Q: What does r2SCAN give for LuPb2SbO6 (space group P4/mmm)?
A: The heat of formation is -1.94 eV atom⁻¹.

Task: estimate the PBEsol result for NbVC2 (space group R-3m) (on the lattice of ZrVC2).
Answer: calculated electronic band gap 0.00 eV

Q: What does PBE give for a sheet of RuOCl2 (+1% biaxial strain in its plane)?
A: The calculated electronic band gap is 0.00 eV.

Task: estimate the r2SCAN+rVV10 result for Ti2TaMoSe8 (space group Pmm2) (+1.2% biaxial strain in the (010) plane).
Answer: DOS within ~0.4 eV of E$_F$ 0.473 states/eV per atom

Task: estimate the PBEsol result for A-type Y$_2$O$_3$ (+0.5% biaxial strain in the (0001) plane).
Answer: CBM effective mass 0.78 m_e

Task: estimate the PET-OMAD-S (machine-learned potential) result for MoGeSi (space group I4mm) (+3% biaxial strain in the (001) plane, other dimensions held).
Answer: E$_{strain}$ 32.43 meV/atom and average in-plane stress (tensile positive) 11.54 GPa

Q: What does SevenNet-0 (machine-learned potential) give for La2TiO5 (space group Pnma) (+1% biaxial strain in the (010) plane)?
A: The E$_{strain}$ is 1.562 meV/atom and the average in-plane stress (tensile positive) is 1.573 GPa.

Task: estimate the PBE+D3(BJ) result for BiSbTe2 (space group P3m1) (+2.4% biaxial strain in the (0001) plane).
Answer: lattice parameter a 4.465 angstrom, lattice constant c 22.97 angstrom, calculated density 7.361 g/cm^3, ⟨d$_{NN}$⟩ 3.083 angstrom, shortest center-to-vertex distance in the Te coordination polyhedron 3.035 angstrom and longest center-to-vertex distance in the Te coordination polyhedron 3.410 angstrom

Task: estimate the EAM (force field) result for Fe$_2$PtNi (space group Pmmm).
Answer: bulk modulus B 167 GPa

Task: estimate the MACE-MPA-0 (machine-learned potential) result for Sc$_2$GeSiO$_7$ (space group Cm) (at 12 GPa).
Answer: mean atomic volume 11.4 Å³ per atom

Task: estimate the r2SCAN result for ordered Ge$_{0.125}$Si$_{0.875}$ (space group Pm) (-2.4% uniaxial strain along [001]).
Answer: longest center-to-vertex distance in the Ge coordination polyhedron 2.405 angstrom and avg. transverse strain ε$_T$ 0.446 %

Task: estimate the PBE result for Co2NiSi6 (space group Immm) (at 15 GPa).
Answer: longest center-to-vertex distance in the Ni coordination polyhedron 2.291 angstrom and relative change in volume ΔV/V$_0$ -7.066 %

Q: What does PET-OMat-S+D3(BJ) (machine-learned potential) give for W$_2$Mo$_2$SSe$_7$ (space group Pm) (+1.5% biaxial strain in the (001) plane)?
A: The mean atomic volume is 20.0 Å³ per atom.

Task: estimate the r2SCANh result for BaCaTi2O6 (space group P4/mmm) (-1% uniaxial strain along [001]).
Answer: calculated lowest direct bandgap 3.176 eV

Task: estimate the PBE result for InAl$_2$N$_3$ (space group Cm).
Answer: CBM effective mass 0.22 m_e

Task: estimate the PBEsol result for ordered Si$_{1.5}$Ge$_{0.5}$C (space group P3m1) (at 4 GPa).
Answer: DOS within ~0.2 eV of E$_F$ 0.250 states/eV per atom